Calculated properties

formula	symmetry	functional	result
Co2Ni3	R-3m	r2SCAN meta-GGA	ρλ figure of merit along the worst transport axis 10.4 ×10⁻¹⁶ Ω m²; current spin polarization 38 %
Sr2Au4SnSi3	P-4m2	r2SCAN meta-GGA	ρλ figure of merit along the worst transport axis 19.2 ×10⁻¹⁶ Ω m²
HfTaSe4	P2/m	r²SCAN+rVV10	ρλ figure of merit along the worst transport axis 185 ×10⁻¹⁶ Ω m²
Fe2IrSi	Immm	r2SCAN meta-GGA	ρλ figure of merit along the worst transport axis 17.7 ×10⁻¹⁶ Ω m²; current spin polarization 37 %
Ca2Pd3Al4Si	P-4m2	r2SCAN meta-GGA	ρλ figure of merit along the worst transport axis 37.0 ×10⁻¹⁶ Ω m²
Pd2CuAu	P4/mmm	r2SCAN meta-GGA	ρλ figure of merit along the worst transport axis 10.3 ×10⁻¹⁶ Ω m²
Y2ZnB2	Cmmm	r2SCAN meta-GGA	ρλ figure of merit along the worst transport axis 20.0 ×10⁻¹⁶ Ω m²; current spin polarization -2 %
CrPtGa	Cm	r2SCAN meta-GGA	ρλ figure of merit along the worst transport axis 23.4 ×10⁻¹⁶ Ω m²; current spin polarization -11 %
YbAg2	Imma	r2SCAN meta-GGA	ρλ figure of merit along the worst transport axis 21.1 ×10⁻¹⁶ Ω m²
Sc2AuGe	P21/m	r2SCAN meta-GGA	ρλ figure of merit along the worst transport axis 35.5 ×10⁻¹⁶ Ω m²
La2Ni3GaSi4	P-4m2	r2SCAN meta-GGA	ρλ figure of merit along the worst transport axis 45.9 ×10⁻¹⁶ Ω m²
Sr2RhAu3Ga4	P-4m2	r2SCAN meta-GGA	ρλ figure of merit along the worst transport axis 45.8 ×10⁻¹⁶ Ω m²
Pd13Cu3	Amm2	r2SCAN meta-GGA	ρλ figure of merit along the worst transport axis 10.1 ×10⁻¹⁶ Ω m²; current spin polarization 19 %
SrCa2AuN	P4/mmm	r2SCAN meta-GGA	ρλ figure of merit along the worst transport axis 23.1 ×10⁻¹⁶ Ω m²
NbVCo	Amm2	r2SCAN meta-GGA	ρλ figure of merit along the worst transport axis 25.8 ×10⁻¹⁶ Ω m²
LiSr4Ag3	Pmm2	r2SCAN meta-GGA	ρλ figure of merit along the worst transport axis 32.7 ×10⁻¹⁶ Ω m²
YbMn2Ge2	I4/mmm	r2SCAN meta-GGA	ρλ figure of merit along the worst transport axis 42.7 ×10⁻¹⁶ Ω m²
Y5Pt2Bi	I4/mcm	r2SCAN meta-GGA	ρλ figure of merit along the worst transport axis 33.3 ×10⁻¹⁶ Ω m²
TiTa2W3	P4/mmm	r2SCAN meta-GGA	ρλ figure of merit along the worst transport axis 7.60 ×10⁻¹⁶ Ω m²
SrMgRu2Ge2	P4mm	r2SCAN meta-GGA	ρλ figure of merit along the worst transport axis 108 ×10⁻¹⁶ Ω m²
Sr2Ni3CuGe4	P-4m2	r2SCAN meta-GGA	ρλ figure of merit along the worst transport axis 25.0 ×10⁻¹⁶ Ω m²
Mn6RuRh	P4/mmm	r2SCAN meta-GGA	ρλ figure of merit along the worst transport axis 22.1 ×10⁻¹⁶ Ω m²; current spin polarization -6 %
Y3RuBr3	P21/m	r²SCAN+rVV10	ρλ figure of merit along the worst transport axis 405 ×10⁻¹⁶ Ω m²
CuZn2Ga	Cmcm	r2SCAN meta-GGA	ρλ figure of merit along the worst transport axis 16.7 ×10⁻¹⁶ Ω m²
La4Co3Ni	Pmm2	r2SCAN meta-GGA	ρλ figure of merit along the worst transport axis 72.0 ×10⁻¹⁶ Ω m²
beta-tungsten diphosphide	-	r2SCAN meta-GGA	ρλ figure of merit along the worst transport axis 74.2 ×10⁻¹⁶ Ω m²
ScFe2RuC	P4/mmm	r2SCAN meta-GGA	ρλ figure of merit along the worst transport axis 35.6 ×10⁻¹⁶ Ω m²
La2Ga3Ge	Fmmm	r2SCAN meta-GGA	ρλ figure of merit along the worst transport axis 30.9 ×10⁻¹⁶ Ω m²
Cu2Au6In	C2/m	r2SCAN meta-GGA	ρλ figure of merit along the worst transport axis 12.7 ×10⁻¹⁶ Ω m²
Ho2Re3Si5	P4/mnc	r2SCAN meta-GGA	ρλ figure of merit along the worst transport axis 75.5 ×10⁻¹⁶ Ω m²
LaY2Mg3Ir2Pt	Amm2	r2SCAN meta-GGA	ρλ figure of merit along the worst transport axis 37.4 ×10⁻¹⁶ Ω m²
Zr3Pt2	P4/mbm	r2SCAN meta-GGA	ρλ figure of merit along the worst transport axis 24.6 ×10⁻¹⁶ Ω m²